monoclinic InAl$_6$P$_7$ (Cm), neutral vacant P site (VP) (site 5 of 7), 42 atoms per supercell | GGA-PBE (remark: doubtful) | net spin magnetisation per cell: 1 μ_B
MoO3, P substituting for O (site 1 of 3) in a sheet, 4.17% P | LDA | net spin magnetisation per cell: 1 μ_B | largest atomic spin magnetic moment: 0.658 μ_B
ordered GaTe0.25Se0.25S0.5 (P3m1, No. 156), neutral Te on the Ga site (site 4 of 4), 32-atom cell | LDA (remark: doubtful: the moment doesn't fit the electron count, so bands are partly filled on this k-mesh) | net spin magnetisation per cell: 0.549 μ_B | largest atomic spin magnetic moment: 0.167 μ_B
FeNbO4 (F222), Ni substituting for Fe, 1 in 6 | PBE+U | net spin magnetisation per cell: 2 μ_B | largest atomic spin magnetic moment: 4.130 μ_B
rhombohedral bismuth ferrite, Ti atom occupying a Fe lattice site (TiFe), sublattice concentration 1/6 | optB88-vdW (remark: doubtful: the moment doesn't fit the electron count, so bands are partly filled on this k-mesh) | net spin magnetisation per cell: 4.377 μ_B | largest atomic spin magnetic moment: 3.624 μ_B
tetragonal HfZrTi$_2$O$_8$ (I-4), neutral vacant Ti site (VTi) (site 2 of 2), 24 atoms per supercell | PBEsol+U | net spin magnetisation per cell: 4 μ_B | largest atomic spin magnetic moment: 0.571 μ_B
monoclinic LaYNb$_2$O$_8$ (C2), neutral Y self-interstitial (Y$_{\mathrm{i}}$), 24 atoms per supercell | GGA-PBEsol (remark: doubtful) | net spin magnetisation per cell: 0.126 μ_B | largest atomic spin magnetic moment: 0.029 μ_B
trigonal HfZrSnSe$_6$ (P3m1), Ta atom occupying a Zr lattice site (TaZr), sublattice concentration 1/4 | PBE+D3(BJ) (remark: doubtful) | net spin magnetisation per cell: 0.334 μ_B | largest atomic spin magnetic moment: 0.120 μ_B
trigonal SbAlSe$_3$ (P3m1), Ti atom occupying a Sb lattice site (TiSb), 25% Ti doping | GGA-PBEsol (remark: doubtful: the moment doesn't fit the electron count, so bands are partly filled on this k-mesh) | net spin magnetisation per cell: 0.778 μ_B | largest atomic spin magnetic moment: 0.592 μ_B
cubic strontium chloride, Se atom occupying a Cl lattice site (SeCl), 12.5% Se doping | r²SCAN | net spin magnetisation per cell: 1 μ_B | largest atomic spin magnetic moment: 0.467 μ_B
MoTe2, As substituting for Te in a sheet, 7.14% As | GGA-PBEsol (remark: doubtful) | net spin magnetisation per cell: 0.494 μ_B | largest atomic spin magnetic moment: 0.038 μ_B
KLaTi2O6 (Amm2), neutral Ti vacancy, 40-atom cell | GGA-PBEsol (remark: doubtful: the moment doesn't fit the electron count, so bands are partly filled on this k-mesh) | net spin magnetisation per cell: 3.778 μ_B | largest atomic spin magnetic moment: 0.718 μ_B
trigonal Al$_3$As$_2$Sb (P3m1), Ge atom occupying a Sb lattice site (GeSb), sublattice concentration 1/4 | GGA-PBEsol (remark: doubtful) | net spin magnetisation per cell: 0.499 μ_B | largest atomic spin magnetic moment: 0.070 μ_B
monoclinic GaAl$_2$B$_3$N$_6$ (Cm), neutral vacant Al site (VAl) (4-fold site), 36 atoms per supercell | PBE+D3(BJ) (remark: doubtful: the moment doesn't fit the electron count, so bands are partly filled on this k-mesh) | net spin magnetisation per cell: 1.69 μ_B | largest atomic spin magnetic moment: 0.489 μ_B
tetragonal zirconium silicate (ZrSiO$_4$) (I4$_1$/amd), Cl atom occupying an O lattice site (ClO), sublattice concentration 1/24 | LDA (remark: doubtful) | net spin magnetisation per cell: 0.000 μ_B | largest atomic spin magnetic moment: 0.000 μ_B
monoclinic sodium orthoantimonate (Na$_3$SbO$_4$) (P2/c), N atom occupying an O lattice site (NO) (5-fold site), 12.5% N doping | LAK | net spin magnetisation per cell: 1 μ_B | largest atomic spin magnetic moment: 0.611 μ_B
Cd$_2$HgCl$_6$, neutral vacant Cd site (VCd) in a sheet, 27 atoms per supercell | GGA-PBE | net spin magnetisation per cell: 2 μ_B | largest atomic spin magnetic moment: 0.245 μ_B
NaYF4 (R-3m), Ti substituting for Y, 1 in 4 | r²SCAN | net spin magnetisation per cell: 1 μ_B | largest atomic spin magnetic moment: 0.938 μ_B
siderite (FeCO3) (R-3c), neutral O vacancy, 30-atom cell | GGA-PBEsol | net spin magnetisation per cell: 24 μ_B | largest atomic spin magnetic moment: 3.460 μ_B
α-silicon nitride, neutral vacant N site (VN) (site 4 of 4), 28 atoms per supercell | GGA-PBEsol | net spin magnetisation per cell: 1 μ_B | largest atomic spin magnetic moment: 0.112 μ_B
triclinic Hf$_2$ZrSn$_3$N$_8$ (P1), neutral vacant Sn site (VSn) (site 3 of 3), 28 atoms per supercell | r²SCAN | net spin magnetisation per cell: 4 μ_B | largest atomic spin magnetic moment: 0.617 μ_B
MgCd2ZnO4 (R3m), neutral Cd vacancy (site 2 of 2), 32-atom cell | LAK | net spin magnetisation per cell: 1.995 μ_B | largest atomic spin magnetic moment: 0.402 μ_B
trigonal InAl$_2$Sb$_2$As (P3m1), S atom occupying a Sb lattice site (SSb) (next to 4 Al), sublattice concentration 1/8 | LDA (remark: doubtful) | net spin magnetisation per cell: 0.060 μ_B | largest atomic spin magnetic moment: 0.014 μ_B
orthorhombic barium chloride, La atom occupying a Ba lattice site (LaBa), 12.5% La doping | GGA-PBE | net spin magnetisation per cell: 1 μ_B | largest atomic spin magnetic moment: 0.637 μ_B
monoclinic InB$_5$N$_6$ (Cm), C atom occupying a N lattice site (CN) (site 4 of 4), 16.7% C doping | rev-vdW-DF2 | net spin magnetisation per cell: 0.980 μ_B | largest atomic spin magnetic moment: 0.318 μ_B
orthorhombic LaYHf$_2$O$_7$ (Imma), neutral Hf on the La site (HfLa), 44 atoms per supercell | GGA-PBE (remark: doubtful) | net spin magnetisation per cell: 0.000 μ_B | largest atomic spin magnetic moment: 0.000 μ_B
GeSi2N4 (Cc), neutral Ge vacancy, 28-atom cell | GGA-PBEsol | net spin magnetisation per cell: 4 μ_B | largest atomic spin magnetic moment: 0.480 μ_B
monoclinic hafnia (P2$_1$/c), neutral vacant Hf site (VHf), 24 atoms per supercell | LDA | net spin magnetisation per cell: 4 μ_B | largest atomic spin magnetic moment: 0.503 μ_B
zincblende aluminum nitride, S atom occupying a N lattice site (SN), sublattice concentration 1/27 | r²SCAN (remark: doubtful) | net spin magnetisation per cell: 0.333 μ_B | largest atomic spin magnetic moment: 0.002 μ_B
trigonal CdZn$_2$Se$_3$ (P3m1), neutral vacant Cd site (VCd) (site 1 of 2), 48 atoms per supercell | GGA-PBE (remark: doubtful) | net spin magnetisation per cell: 0.118 μ_B | largest atomic spin magnetic moment: 0.014 μ_B
trigonal Na$_2$PdC$_2$ (P-3m1), Ga atom occupying a C lattice site (GaC), (0001) biaxial strain ε$_∥$ = -2% (ordered-cell indexing), 1 of 12 sublattice sites | SCAN | net spin magnetisation per cell: 1 μ_B | largest atomic spin magnetic moment: 0.264 μ_B
MnPS3 (C2/m), neutral Mn vacancy, 30-atom cell | rev-vdW-DF2 | net spin magnetisation per cell: 3 μ_B | largest atomic spin magnetic moment: 4.158 μ_B